According to TASK, a Ga dangling bond (backed by three N) near the interface of SiO2 on the polar faces of Al0.25Ga0.75N (0.5 Å into the Al0.25Ga0.75N from interface 1, the metal face, (0001), of Al0.25Ga0.75N against SiO2) (remark: one site in one model; the same calculation in HSE06 failed its lab check on Si and SiC) has a (+1/0) charge transition level above the VBM of Al0.25Ga0.75N of 2.41 eV and a (0/-1) charge transition level above the VBM of Al0.25Ga0.75N of 3.40 eV.

At the r2SCAN level, a Ga atom (neighbours O at 1.82, 1.91 and 1.92 Å; nearest metal Ga at 2.84 Å; 2.06 Å from the defect) with the most spin in its sphere at interstitial H (charge 0; as a hydroxyl; nearest metals Ga at 2.1 Å, Ga at 2.4 Å, Ga at 2.6 Å, Ga at 2.9 Å and Ga at 3.4 Å) in amorphous-phase Ga2O3 (remark: a learned potential made the glass; this form is never the stable one in HSE06) shows a spin-up minus spin-down s-electron count in the atomic PAW sphere of 0.144 electrons, a l = 1 projected spin population in the atom's PAW augmentation sphere of 0.127 electrons and a d-orbital spin population in the atom's PAW sphere of 0.016 electrons.